Computed values

Compound & Space group & System & Method & Remark & Result \\
\hline
monoclinic Sc$_4$BiAs$_2$ & P2$_1$/m, no. 11 & neutral Sc vacancy (3-fold site), pure-element reservoirs, 28-atom supercell & PET-MAD-S 1.6 (machine-learned potential) & - & energy of formation 2.38 eV \\
hexagonal Co$_4$PdNi & P$\bar{6}$m2, no. 187 & neutral Pd vacancy, supercell of 54 atoms & MVS & - & DOS near E$_F$ (about ±0.4 eV) 0.826 states/eV per atom; spin polarisation near the Fermi level -67.70 %; largest single-site spin moment (m$_{max}$) 1.923 μ_B \\
tetragonal LaMnFeSi$_2$ & I$\bar{4}$m2, no. 119 & - & PBEsol & - & DOS near E$_F$ (about ±0.2 eV) 0.639 states/eV per atom; spin polarisation near the Fermi level -14.98 %; largest single-site spin moment (m$_{max}$) 2.130 μ_B \\
YRuIn3 & Pm-3m & - & r2SCAN & - & DOS near E$_F$ (about ±0.4 eV) 0.411 states/eV per atom \\
rhombohedral Sc$_4$Pd$_2$AuGa(10$\bar{1}$0) slab & R$\bar{3}$m, no. 166 & slab thickness = 4.0 Å & r2SCAN+SOC & - & DOS near E$_F$ (about ±0.2 eV) 0.915 states/eV per atom \\
tetragonal YRhAu$_2$ & I4/mmm, no. 139 & - & r2SCAN+SOC & - & ΔE$_f$ -0.71 eV atom⁻¹ \\
tetragonal Y$_2$Zn$_2$In & P4/mbm, no. 127 & substitutional La impurity at the Y site, 1 in every 12 substituted & PBEsol & - & DOS near E$_F$ (about ±0.4 eV) 0.766 states/eV per atom \\
tetragonal Ca$_4$GeTe$_5$ & I4, no. 79 & - & TPSS & doubtful & CBM effective mass 0.40 m0 \\